DFT results

Cd₃HgTe₄ (cadmium mercury telluride) [P3m1], (112̄0) surface plane, 9.2 Å thick layer / HSE06 / theoretical lowest direct bandgap 2.081 eV [measured: Cd0.75Hg0.25Te (alloy, F-43m): optical gap = 1.15 eV (film, electrodeposited as x = 0.72, annealed at 300 C with Hg loss, optical absorption)]
N2S3Cl2 [P21], sheet, 1 layer / HSE03 / theoretical lowest direct bandgap 2.643 eV / reciprocal of the direction-averaged inverse hole effective mass 1.508 m_e
Fr₃OI [P6₃/mmc], (101̄0) surface plane, 21.1 Å thick layer / HSE06 / theoretical lowest direct bandgap 2.369 eV
cadmium oxide [P6₃/m], (101̄0) surface plane, 19.7 Å thick layer / PBEsol / theoretical lowest direct bandgap 0.442 eV [measured: bulk CdO (Fm-3m): smallest direct gap = 2.35 eV (295 K)]